Computed values

r2SCAN+rVV10 run on bare cubic TaN(100), distorted, reaction HfI4 → HfI3* + I*, 1.54 nm² cell (remark: this method missed its lab check on barriers; its electronic state is in doubt; the ideal slab's distortion is peculiar to this cell) finished: transition-state energy relative to the adsorbed state = 0.67 eV
HSE06-D3(BJ)//r2SCAN+rVV10 run on wurtzite-type CoO(0001) surface with a bridging OH coverage of 5.7 nm⁻² (model of the native oxide of Co), reaction C6H6N* + H2 → aniline + H* at a full inhibitor layer of aniline (bound by aniline + OH* → C6H6N* + H2O; 3.6 per nm²), 1.40 nm² cell (remark: r2SCAN+rVV10 missed its lab check on layers' densities and losses; includes a rearrangement of the surface; the reference surface relaxed to a lower form; the surface rearranged as it relaxed) finished: transition-state energy relative to the adsorbed state = 0.51 eV
r2SCAN+rVV10 run on 4H-polytype SiC, (000-1) surface with bilayer steps, remaining dangling bonds terminated by H, reaction Cl* + H* → HCl(g) (recombinative desorption) at an atom of a step's edge and the lower terrace's nearest (Si-Cl and C-H), 2.62 nm² cell (remark: this method missed its lab check on barriers; the saddle may be that of another motion) finished: activation energy E_a = 4.18 eV, reverse reaction barrier relative to the adsorbed product state = 0.06 eV, ΔE‡_overall, largest rise from any state to a subsequent one, desorption step included = 4.59 eV
r2SCAN+rVV10 run on bare Cu(111) surface, reaction BuCN → C5H8N* + H* (by C-H scission; BuCN = pentanenitrile), 0.88 nm² cell (remark: this method missed its lab check on barriers) finished: transition-state energy relative to the adsorbed state = 1.23 eV, apparent activation energy relative to the separated reactants = 0.29 eV